First-principles data

H interstitial near the Al2O3–Ge(001) interface, 3.9 Å into the Ge from interface 1, the upper (001) face of Ge against Al2O3, bonded to 2 Ge at charge +1, bonded to 1 Ge at charge -1; DFT-HSE06 (remark: one site in one model; this method missed its lab check); (+1/-1) charge transition level above the Ge VBM: 0.35 eV; E_c − E(+1/-1), Ge: 0.32 eV; thermodynamic charge-state transition energy (+1/-1) measured from the valence band top of amorphous Al2O3: 2.63 eV; depth of the (+1/-1) defect level below the conduction band edge of amorphous Al2O3: 2.81 eV
Ge_3≡Ge• with added F near the interface of nitrided GeO2 on Ge(001), 0.9 Å from interface 2 on the Ge side; HISS (remark: one site in one model; a metastable level in HSE06; a lower structure may be missing; the defect moves or rebonds away from this site; the same calculation in HSE06 missed its lab check); (-1/-2) charge transition level above the Ge VBM: 0.57 eV
H interstitial near the HfO2–Ge(001) interface, 1.2 Å into the Ge from interface 2, the lower (001) face of Ge against HfO2, bonded to 1 O at charge +1, bonded to 1 O at charge -1; DFT-r2SCAN (remark: one site in one model; one charge is only metastable; includes a wider rearrangement of the stack; its depth differs with its charge; the same calculation in HSE06 missed its lab check); (+1/0) charge transition level above the Ge VBM: 0.61 eV
H interstitial near the SiO2–Ge(001) interface, distance to interface 2 = 1.0 Å, in a-SiO2, CN(O) = 1 at q = +1, CN(Ge) = 1 at q = -1; DFT-r2SCAN (remark: one site in one model; one charge is only metastable; the H stays a proton, with its electrons on the stack's own atoms; the same calculation in HSE06 missed its lab check); (+1/0) charge transition level above the Ge VBM: 0.56 eV